Calculated properties

Within r²SCAN+rVV10, a Na2LiP3O9·4H2O(001) slab (P-1, #2) is found to have a surface energy γ of 0.3 J/m². K2VO3 (Cmcm, #63) was studied in r²SCAN+DMFT on the frontier bands at 600 K, paramagnetic, where its paramagnetic bandgap Eg from DMFT in the frontier-band subspace equals 3.34 eV and its frontier-band DMFT long-time local moment equals 1 μ_B. Within the RPA on formation and cohesion (on r²SCAN's orbitals), C2SF6 (P21/m, #11) is found to have a cohesive energy in the random-phase approximation of 3.35 eV/atom and a formation energy in the random phase approximation of -0.99 eV/atom. Within r2SCAN, the (01-12) surface of TeO3 (R-3c) is found to have a surface energy γ of 1.4 J/m². Pd3Se2 (R32, #155) was studied in r2SCAN, where its upper d-band edge (occupied states) equals -1.33 eV. Within PBEsol+DMFT at 600 K with a fixed double counting, paramagnetic, MnCoGa (I4mm) is found to have a gap in the paramagnetic DMFT spectral function of 0.0 eV, a largest unscreened (instantaneous) local moment along one axis within DMFT of 3.48 μ_B and a maximum single-axis long-lived local moment of the paramagnetic phase from DMFT of 3.27 μ_B. Within HSE06, Na2ZrBr6 (R-3, #148) is found to have a theoretical energy band gap of 3.9 eV. Au2ZnGa2 (P63/mmc, #194) was studied in r2SCAN, where its net magnetic moment μ equals 0.0 Bohr magnetons per atom.